DFT results

Crystal; Space group; System; Functional; Work function Φ [eV]
Ag₂Al; P4/nmm, #129; (100)-oriented surface, film 7.1 angstroms in thickness; WC; 4.05
WPt₅Cu₄; P4/mmm, #123; (110)-oriented surface, film 7.8 angstroms in thickness; HISS; 5.07